| compound | space group | system | method | result |
|---|---|---|---|---|
| ordered Ge0.5Si0.5O2(0001) surface | P3_121 | top layer O, then Ge, from the bulk band edges | HSE06 | electron affinity (EA) 4.82 eV |
| tellurium tetrafluoride(102) surface | P2_12_12_1 | top layer F, then 2 F, F and Te2F3 | r²SCAN+rVV10 | energy of occupied surface states above the valence band maximum 0.14 eV; direction-averaged surface stress (tensile positive) 0.0 N/m |
| CuAl2-type iron distannide(110) surface | - | top layer Sn, then 2 Fe | r2SCAN | work function Φ 4.43 eV |
| C2H3CuN4S(101) surface | P2_1/c | top layer H (out of NH), then H (out of NH), C (out of CHS), HS (out of CHS), N (out of NH), CuCN, N, N (out of NH) and NH, from the bulk band edges | HSE06 | IP 5.16 eV |